DFT results

Within r2SCAN meta-GGA, monoclinic TlGeTe₃ in P2₁/m, no. 11 (at p = 1.5 GPa) (remark: doubtful: the cells may differ in a second way, such as a distortion that only some of them made, so their differences needn't come from the stated change) is found to have a density of 7.348 g/cm³, a mean distance to the nearest neighbour of 2.992 Å, a shortest distance from Te to its first shell of neighbours of 2.852 Å, a longest distance from Te to its first shell of neighbours of 3.624 Å and a change in volume of -6.248 %. Within DFT (PBEsol), orthorhombic Sc₄SbTe₃ in Cmmm, no. 65 is found to have a density of 5.785 g/cm³ and a mean distance to the nearest neighbour of 2.877 Å.